First-principles data

monoclinic niobium gallium germanide Nb2Ga3Ge (space group No. 12) | r2SCAN meta-GGA | average imaginary part of the interband relative permittivity (800–2500 nm): 39
tetragonal Sc2AuSn intermetallic (space group No. 139) | r2SCAN meta-GGA | average imaginary part of the interband relative permittivity (800–2500 nm): 23
Ti2CdC MAX phase | r2SCAN meta-GGA | average imaginary part of the interband relative permittivity (800–2500 nm): 23
tetragonal NiPdPt4 intermetallic (space group No. 123) | r2SCAN meta-GGA | average imaginary part of the interband relative permittivity (800–2500 nm): 54
tetragonal strontium rhodium aluminum silicide SrRhAl4Si2 (space group No. 123) | r2SCAN meta-GGA | average imaginary part of the interband relative permittivity (800–2500 nm): 25
Sc3Ru2Ga4 (space group C2/m) | r2SCAN meta-GGA | average imaginary part of the interband relative permittivity (800–2500 nm): 30
La2PtTe (space group P63/mmc) | r2SCAN+rVV10 | average imaginary part of the interband relative permittivity (800–2500 nm): 22
tetragonal ScHf2Al9 intermetallic (space group No. 123) | r2SCAN meta-GGA | average imaginary part of the interband relative permittivity (800–2500 nm): 31
orthorhombic TiTa6Ru5 intermetallic (space group No. 65) | r2SCAN meta-GGA | average imaginary part of the interband relative permittivity (800–2500 nm): 52
orthorhombic bismuth rhodium oxide BiRh2O5 (space group No. 62) | r2SCAN meta-GGA | average imaginary part of the interband relative permittivity (800–2500 nm): 8.8
Ca2Rh2AsP (space group Pmc21) | r2SCAN meta-GGA | average imaginary part of the interband relative permittivity (800–2500 nm): 15
orthorhombic yttrium gold zinc silicide Y3Au2Zn2Si4 (space group No. 71) | r2SCAN meta-GGA | average imaginary part of the interband relative permittivity (800–2500 nm): 24
tetragonal Ni2TiIn intermetallic (space group No. 123) | r2SCAN meta-GGA | average imaginary part of the interband relative permittivity (800–2500 nm): 25
orthorhombic barium copper arsenide BaCu2As4 (space group No. 70) | r2SCAN meta-GGA | average imaginary part of the interband relative permittivity (800–2500 nm): 13
orthorhombic hafnium selenide Hf3Se (space group No. 63) | r2SCAN meta-GGA | average imaginary part of the interband relative permittivity (800–2500 nm): 31
tetragonal titanium nickel tin antimonide Ti10NiSnSb4 (space group No. 97) | r2SCAN meta-GGA | average imaginary part of the interband relative permittivity (800–2500 nm): 40
monoclinic La3RhIr intermetallic (space group No. 12) | r2SCAN meta-GGA | average imaginary part of the interband relative permittivity (800–2500 nm): 29
hexagonal Ta2IrGa3 intermetallic (space group No. 194) | r2SCAN meta-GGA | average imaginary part of the interband relative permittivity (800–2500 nm): 35
tetragonal V3Al intermetallic (space group No. 123) | r2SCAN meta-GGA | average imaginary part of the interband relative permittivity (800–2500 nm): 34
monoclinic Nb5Ru6Ga intermetallic (space group No. 12) | r2SCAN meta-GGA | average imaginary part of the interband relative permittivity (800–2500 nm): 37
orthorhombic Ag2SbS3 (space group No. 44) | r2SCAN+rVV10 | average imaginary part of the interband relative permittivity (800–2500 nm): 9.9
hexagonal scandium gallium arsenide Sc6GaAs2 (space group No. 189) | r2SCAN meta-GGA | average imaginary part of the interband relative permittivity (800–2500 nm): 19
tetragonal MgTiIr2 intermetallic (space group No. 123) | r2SCAN meta-GGA | average imaginary part of the interband relative permittivity (800–2500 nm): 36
hexagonal scandium niobium aluminum boride Sc2NbAlB8 (space group No. 191) | r2SCAN meta-GGA | average imaginary part of the interband relative permittivity (800–2500 nm): 22